Crystal & Space group & Case & lab value & Theory & Remark & Result \\
\hline
Al$_{2}$CoNi & Cm, monoclinic & in the unit cell of PtNiAl$_{2}$ & - & rev-vdW-DF2 & - & density of states N(E) averaged over approximately E$_{F}$ ± 0.2 eV 0.754 states/eV per atom; mean magnitude of the group velocity on the Fermi surface 2.780 10⁵ m/s; spin polarization ratio near the Fermi energy -19.22 %; maximum spin magnetic moment on a single atom 0.425 μB \\
CrIr$_{3}$ & Pm$\bar{3}$m, cubic & +1% [111] uniaxial strain & - & r2SCAN & - & density of states N(E) averaged over approximately E$_{F}$ ± 0.2 eV 0.668 states/eV per atom; mean magnitude of the group velocity on the Fermi surface 5.922 10⁵ m/s; spin polarization ratio near the Fermi energy 41.08 %; maximum spin magnetic moment on a single atom 2.435 μB; energy relative to the unstrained structure 2.664 meV atom⁻¹; uniaxial stress σ (positive in tension) 6.105 GPa \\
AuCaCuLa & Amm2, orthorhombic & in the unit cell of CaLaPdCu & - & PBEsol & - & density of states N(E) averaged over approximately E$_{F}$ ± 0.2 eV 0.734 states/eV per atom; mean magnitude of the group velocity on the Fermi surface 3.564 10⁵ m/s \\
Ca2AuB & R3m & - & - & HSE06 & - & density of states N(E) averaged over approximately E$_{F}$ ± 0.2 eV 0.540 states/eV per atom; mean magnitude of the group velocity on the Fermi surface 4.782 10⁵ m/s \\
AgHfSc$_{2}$ & P4/mmm, tetragonal & - & - & optB88-vdW & doubtful & density of states N(E) averaged over approximately E$_{F}$ ± 0.2 eV 1.074 states/eV per atom; mean magnitude of the group velocity on the Fermi surface 2.725 10⁵ m/s \\
Cu$_{2}$PtTi & Cmmm, orthorhombic & - & - & PBEsol & - & density of states N(E) averaged over approximately E$_{F}$ ± 0.2 eV 0.581 states/eV per atom; mean magnitude of the group velocity on the Fermi surface 3.723 10⁵ m/s; G$_{VRH}$ 58.87 GPa; Hill-averaged Young's modulus 159.7 GPa; direction-averaged Drude plasma frequency 4.318 eV; ⟨ρλ⟩ (orientational average) 11.87 10⁻¹⁶ Ω m² \\
SnGe & P-6m2 & +0.75% uniaxial strain along [0001] & - & optB86b-vdW & - & density of states N(E) averaged over approximately E$_{F}$ ± 0.2 eV 0.056 states/eV per atom \\
Al$_{2}$Bi$_{4}$SnZn & I$\bar{4}$2m, tetragonal & - & - & r2SCAN+SOC & - & density of states N(E) averaged over approximately E$_{F}$ ± 0.2 eV 0.063 states/eV per atom \\
MnPd & Cmmm, orthorhombic & - & MnPd (P4/mmm): ordered moment 4.4 μB (for Mn, neutron diffraction) & PBEsol & not the ground state & density of states N(E) averaged over approximately E$_{F}$ ± 0.2 eV 0.475 states/eV per atom; spin polarization ratio near the Fermi energy -27.34 %; maximum spin magnetic moment on a single atom 3.855 μB \\
CaZrIr2 & P4/mmm & - & - & HSE06 & doubtful & density of states N(E) averaged over approximately E$_{F}$ ± 0.2 eV 0.328 states/eV per atom; mean magnitude of the group velocity on the Fermi surface 5.717 10⁵ m/s \\
Pt$_{2}$W & Cmcm, orthorhombic & - & - & r2SCAN-L & - & density of states N(E) averaged over approximately E$_{F}$ ± 0.2 eV 0.439 states/eV per atom \\
MgTiNi4 & F-43m & on the lattice of MgHfNi4 & - & LDA & - & density of states N(E) averaged over approximately E$_{F}$ ± 0.2 eV 0.725 states/eV per atom \\